crystal; symmetry; system; method; remark; result; observed
In3Al2Sb5; I-4m2; (100) surface, 9.0 Å film; DFT-PBEsol; -; surface energy 0.50 J/m2; -
trigonal Al3Cu4Ag; P3m1, trigonal; -; SevenNet-0 (machine-learned potential); without LO-TO splitting; highest zone-center phonon frequency 334 cm-1; -
triclinic CsH2N; P1, triclinic; N-site O, sublattice concentration 1/8; DFT-PBEsol; -; "calculated widest gap near the Fermi level 1.236 eV; calculated gap between filled and empty levels 0.000 eV"; -
In4GaAl2As7; R3m; neutral Ga-on-In antisite (site 4 of 4), 42-atom cell; DFT-HSE06; -; "calculated widest gap near the Fermi level 0.726 eV; calculated gap between filled and empty levels 0.726 eV"; -
hexagonal Al2PtHf6; P-62m, hexagonal; neutral Hf vacancy (12-fold site), 27-atom simulation cell; DFT-HSE06; -; density of states within about 0.4 eV of the Fermi level 0.615 states/eV per atom; -
monoclinic WPO5; C2/c, monoclinic; O-site Se (site 3 of 3), sublattice concentration 1/20; DFT-HSE06; doubtful: the average over energy may be far from the value at the Fermi level itself, and can even change the other way; density of states within about 0.4 eV of the Fermi level 0.233 states/eV per atom; -
monoclinic Cr2MnAg2S6; C2/m, monoclinic; -; LDA+U; -; net magnetic moment 0.82 μB/atom; -
orthorhombic Al2NiSr(110) slab; Cmcm, orthorhombic; 7.7 Å thick; DFT-PBEsol; -; surface energy 1.11 J/m2; -
tetragonal Sc4Mg5Ca; P4/mmm, tetragonal; neutral antisite Ca on the Mg sublattice (site 3 of 3), 40-atom simulation cell; r2SCAN+D3(BJ)-ATM; -; density of states within about 0.4 eV of the Fermi level 0.971 states/eV per atom; -
tetragonal ordered GaP0.8Sb0.2(100) slab; I-4, tetragonal; 13.2 Å thick; DFT-r2SCAN; -; ionization energy 4.94 eV; -
tetragonal Au4MgBa2Si3; P-4m2, tetragonal; Si-site As (4-fold site), sublattice concentration 1/12; r2SCAN+D3(BJ); -; density of states within about 0.4 eV of the Fermi level 0.398 states/eV per atom; -
CdI2-type VBr2; -; 2D slab, 1 ML; DFT (LDA); not the ground state; ionization energy 4.62 eV; -
chalcopyrite CdGeAs2; I-42d, tetragonal; Cd-site Zn, sublattice concentration 1/10; HSEsol; -; "calculated widest gap near the Fermi level 0.401 eV; calculated gap between filled and empty levels 0.401 eV"; undoped CdGeAs2 (chalcopyrite, I-42d): band gap = 0.54 eV
Ag3AsSe4; Pmn21; Bi substituting for As, 1 in 4; HISS; -; calculated gap between filled and empty levels 0.915 eV; -
Y8As4PSe3; R-3m; neutral Se-on-As antisite (site 2 of 2), 32-atom cell; DFT-r2SCAN; -; "mean outward shift of the defect site's first shell of neighbours 0.045 Å; largest shift of a host atom 0.050 Å"; -
monoclinic TaZrHfS6; Cm, monoclinic; -; rev-vdW-DF2; -; volume 21.0 Å³/atom; -
A15 SnV3; Pm-3n, cubic; vanadium-site Re, sublattice concentration 1/24; r2SCAN+SOC; doubtful: it includes the strain energy of another functional's geometry; substitution energy -0.26 eV; -
thortveitite-type In2Ge2O7; C2/m; Zr substituting for In, 1 in 6; TM; doubtful: it includes the strain energy of another functional's geometry; substitution energy -4.06 eV; -
tetragonal NiPdCoFe(110) slab; P4mm, tetragonal; 5.4 Å thick; DFT-HSE06; doubtful: it includes the strain energy of another functional's geometry; surface energy 1.49 J/m2; -
trigonal AgYSe2(10-10) slab; P-3m1, trigonal; 13.9 Å thick; HISS; -; calculated band gap 2.20 eV; -
NiGeO3; R-3; (0001) surface, 18.2 Å film; DFT-PBEsol; -; surface energy 0.83 J/m2; -
tetragonal Cu2Ag3(110) slab; I4/mmm, tetragonal; 7.9 Å thick; DFT-HSE06; doubtful: it includes the strain energy of another functional's geometry; surface energy 0.96 J/m2; -
Zr3NbS8; R-3m; sheet, 1 layer; r2SCAN+rVV10; -; density of states within about 0.2 eV of the Fermi level 0.428 states/eV per atom; -
monoclinic ordered ZrSe0.75Te1.25; Pm, monoclinic; 2D slab, thickness of 2 layers; r2SCAN+D3(BJ); -; cleavage energy 0.37 J/m2; -
monoclinic Hg4TeSO8; P2, monoclinic; 2D slab, thickness of 2 layers; r2SCAN+D3(BJ); -; "mean distance to the nearest neighbour 1.806 Å; height between the outermost atoms 10.36 Å; mean spacing of the layers 4.649 Å"; -
Ti3Ir4In; P4/mmm; Ge substituting for In, 1 in 4; DFT-r2SCAN; -; "lattice constant a 4.126 Å; lattice constant c 7.117 Å; mean distance from the doped site to its 12 nearest neighbours 2.764 Å; change in volume per atom -1.109 %"; -
monoclinic Fe9Nb2La; C2/m, monoclinic; Nb-site Ti, sublattice concentration 1/6; BEEF-vdW; doubtful; "density of states within about 0.4 eV of the Fermi level 1.095 states/eV per atom; spin polarisation near the Fermi level -18.22 %; net spin moment of the cell 43.05 μB; largest spin moment on one atom 2.207 μB"; -
monoclinic Al4Mo; Cm, monoclinic; Mo-site Ag (11-fold site), sublattice concentration 1/6; PET-OMat-S (machine-learned potential); -; substitution energy 1.42 eV; -
rhombohedral AlCr3FeMgO8; R3m, rhombohedral; O-site F (next to 3 Cr and 1 Fe), sublattice concentration 1/16; DFT-PBEsol; not the ground state; "density of states within about 0.4 eV of the Fermi level 0.271 states/eV per atom; spin polarisation near the Fermi level -78.38 %; net spin moment of the cell 25 μB; largest spin moment on one atom 3.134 μB"; -
orthorhombic NiCrP(010) slab; Pnma, orthorhombic; 5.2 Å thick; DFT-r2SCAN; "not the ground state; doubtful"; surface energy 1.90 J/m2; -
orthorhombic Ga2Fe3Mn3; Pmmm, orthorhombic; neutral Fe vacancy (site 2 of 3), supercell size: 32 atoms, reference: pure elements; DFT-PBEsol; -; formation energy 1.91 eV; -
orthorhombic CuAu2Ca2; Immm, orthorhombic; -; DFT-r2SCAN; -; density of states within about 0.2 eV of the Fermi level 0.385 states/eV per atom; -